DFT results

Crystal	System	Theory	Remark	p-projected spin magnetization within the atom's PAW sphere [electrons]
low quartz (SiO₂)	complex formed by nitrogen at the oxygen position and nitrogen at the oxygen position (NO–NO), charge -1, spin 1/2, about C1 symmetry, nucleus: N with 2 Si at 1.63 to 1.64 Å, part of the defect, 2.68 Å from the atom with the most spin	HSE06	HSE06, which gave the structure, may spread the hole too far	0.247